DFT results

## CuAu-I ordered InGaAs2, C-C pair (C_{As}–C_{As}), atomically ordered alloy
DFT-HSE06 results
metastable ε(+2/+1) − E_v: 0.55 eV
metastable E_c − ε(+2/+1): 0.08 eV

## InGaZnO4 (IGZO) [P2/m, #10], Li-vacancy pair (Li_{Zn}–V_{Ga}), atomically ordered alloy
DFT-r2SCAN results
remark: Li_Zn–v_Ga(-3) can rearrange into a lower defect; Li_Zn–v_Ga can rearrange into a lower defect
metastable ε(-2/-3) − E_v: 0.97 eV

## monoclinic hafnia, Mg-Sc pair (Mg_{Hf}–Sc_{Hf})
DFT-r2SCAN results
metastable ε(-1/-2) − E_v: 0.85 eV
metastable ε(-2/-3) − E_v: 0.73 eV

## GaAs (gallium arsenide), B-O pair (B_{Ga}–O_{As})
DFT-HSE06 results
metastable ε(+1/0) − E_v: 0.98 eV
metastable E_c − ε(+1/0): 0.37 eV
metastable ε(0/-1) − E_v: 0.40 eV
metastable E_c − ε(0/-1): 0.95 eV
metastable ε(-1/-2) − E_v: 1.30 eV
metastable E_c − ε(-1/-2): 0.05 eV